Calculated properties

Q: What does r²SCAN+rVV10 give for the reaction [C2F3O2]* + MoCl5 → Cl* + [C2F3O2]MoCl4 at a full inhibitor layer of CF3COOH (bound by CF3COOH + OH* → C2O2F3* + H2O; 3.4 per nm²) on amorphous SiO2 with 4.1 OH per nm² (1.45 nm² cell) (remark: one patch of a glass that a learned potential made; the slab has a lower form)?
A: The Bader charge of the reacting Si atom at the transition state is 3.26 e, the Bader charge of the reacting O atom at the transition state is -1.30 e, the Bader charge of the reacting Mo atom at the transition state is 2.12 e and the Bader charge of the reacting Cl atom at the transition state is -0.56 e.